Computed values

With r2SCAN, we obtain for AgLi (P4/mmm) a formation energy from the elements of -0.17 eV/atom.

With LDA, we obtain for ordered Ge1.5Si1.5N4 (C2) (remark: doubtful: it includes the strain energy of another functional's geometry) a formation energy from the elements of -0.96 eV/atom.

With SevenNet-0 (machine-learned potential), we obtain for LuTaSe4 (P-4m2) a formation energy from the elements of -0.98 eV/atom.

Calculations on Ta2N2PBr (Pc) with SevenNet-0 (machine-learned potential) (remark: doubtful: it includes the strain energy of another functional's geometry) yield a formation energy from the elements of -0.76 eV/atom.

With r2SCAN, we obtain for ordered Sr0.5Ca0.5HfO3 (P4/mmm) a formation energy from the elements of -3.55 eV/atom.

Calculations on LaPt2Si2 (I4/mmm) with r2SCAN+D3(BJ)-ATM (remark: doubtful: it includes the strain energy of another functional's geometry) yield a formation energy from the elements of -1.10 eV/atom.

With SevenNet-l3i5 (machine-learned potential), we obtain for Ba2SrNb3O9 (P4/mmm) a formation energy from the elements of -2.76 eV/atom.

Calculations on Li4AgF5 (C2/m) with PBE yield a formation energy from the elements of -2.63 eV/atom.

Calculations on Cd3SSe2 (P-3m1) with r2SCAN yield a formation energy from the elements of -0.66 eV/atom.

With r2SCAN, we obtain for Ta2AuAg (Pmmm) (remark: doubtful: it includes the strain energy of another functional's geometry) a formation energy from the elements of 0.18 eV/atom.

With PET-OMat-S (machine-learned potential), we obtain for PbZnSSe (P4/mmm) a formation energy from the elements of -0.35 eV/atom.

With SevenNet-0 (machine-learned potential), we obtain for Mg3As2O8 (P2_1/c) a formation energy from the elements of -2.06 eV/atom. Measurements on Mg3As2O8 (phase not stated) find a formation enthalpy of -3091.3 kJ/mol, or -2.4646 eV/atom (298 K).

With r2SCAN+rVV10, we obtain for ordered Hf0.5Ti0.5N (P4/mmm) a formation energy from the elements of -2.04 eV/atom.

Calculations on ordered In0.5Al0.5Sb0.5As0.5 (R3m) with PBE yield a formation energy from the elements of -0.18 eV/atom.

With LDA, we obtain for Co5Pd2 (C2/m) (remark: doubtful: it includes the strain energy of another functional's geometry) a formation energy from the elements of 0.08 eV/atom.

Calculations on ZnCdGaSc3O8 (R3m) with AM05 (remark: doubtful: it includes the strain energy of another functional's geometry) yield a formation energy from the elements of -2.63 eV/atom.

With WC, we obtain for YScN2 (P4/mmm) a formation energy from the elements of -2.14 eV/atom.

Calculations on ordered W0.5Mo0.5O2 (Cmmm) with LDA (remark: doubtful: it includes the strain energy of another functional's geometry) yield a formation energy from the elements of -2.33 eV/atom.

With PBE+SOC, we obtain for HfPtSe2Te2 (P2/m) (remark: doubtful: it includes the strain energy of another functional's geometry) a formation energy from the elements of -0.58 eV/atom.

Calculations on Mn2Ag5O6 (P-31m) with PBE+U yield a formation energy from the elements of -0.99 eV/atom.

Calculations on Zn3InScO6 (R3m) with PBE yield a formation energy from the elements of -1.90 eV/atom.

With PBE, we obtain for NaSc2CuO4 (C2/m) a formation energy from the elements of -2.53 eV/atom.

Calculations on NbTiSi2 (Cmmm) with WC yield a formation energy from the elements of -0.48 eV/atom.

Calculations on CuPt-ordered In2AsSb (R3m) with PBEsol yield a formation energy from the elements of -0.11 eV/atom.

Calculations on BaSrIn4Sb4 (P-3m1) with PBE yield a formation energy from the elements of -0.49 eV/atom.

Calculations on LiMnNi4O8 (I-4m2) with PBE+U yield a formation energy from the elements of -1.29 eV/atom.

With LDA, we obtain for Ba2GaTaO6 (Fm-3m) (remark: doubtful: it includes the strain energy of another functional's geometry) a formation energy from the elements of -3.23 eV/atom.

Calculations on ScTi6Nb (P-6m2) with LDA yield a formation energy from the elements of 0.06 eV/atom.

With r2SCAN+rVV10, we obtain for CuSnO3 (R32) (remark: doubtful: it includes the strain energy of another functional's geometry) a formation energy from the elements of -1.39 eV/atom.

Calculations on Tl2Y2S3O (Pm) with MACE-MPA-0 (machine-learned potential) yield a formation energy from the elements of -1.75 eV/atom.

Calculations on AuHg3 (Pm-3m) with PET-OMAD-S (machine-learned potential) yield a formation energy from the elements of 0.07 eV/atom.

With PBEsol, we obtain for ordered Ta0.5Nb0.5C (P-3m1) a formation energy from the elements of -0.66 eV/atom.